Formula; Case; Theory; Remark; Gibbs energy of activation at 25 °C taken as the largest increase from the reactants or any preceding minimum [kJ mol⁻¹]; Common logarithm of the transition-state theory (TST) rate per bond per second in pure water at 25 °C
aqueous-phase hydrolysis of the Si-O linkage by water in the SiF3-OSi(OH)3 cluster representing SiO2; 6 further explicit waters, in pure water, associative path; ωB97M-V/C-PCM//B3LYP-D4; this method missed its lab check; 29.0; 7.7